r²SCAN predicts that KNaSr2Cl6 [R3] has a lattice constant a of 7.424 Å and a lattice constant c of 19.59 Å.